Computed values

Formula, Space group, Functional, Average distance from the Pt site to its 6 nearest neighbors [Å]
PtWSe4, P2/m, rev-vdW-DF2, 2.553
PtZrTaNbS8, "P2/m, no. 10", PBE+D3(BJ), 2.417
ZrPtGeSi, "Pm, no. 6", GGA-PBEsol, 2.566